crystal; space group; system; theory; result
BaIrSiO₆; P312, #149; -1% [112̄0] uniaxial strain; HSE03; net magnetic moment μ 0.33 μ_B/atom
Na2SnGeCl6; R3; -; DFT-PBEsol; "theoretical density 2.703 g cm⁻³; avg. NN distance r_NN 2.579 Å; cell length a 7.154 Å; Cl-site bond length averaged over the 4 nearest neighbours 2.812 Å"